* amorphous Ge27Te59.9Se13.1: r2SCAN+D3 (remark: a learned potential made the glass) form. energy 0.0227 eV/atom
* Ge$_{33}$Ga$_{15}$As$_5$S$_{47}$ glass: r2SCAN+D3 (remark: a learned potential made the glass) form. energy -0.311 eV/atom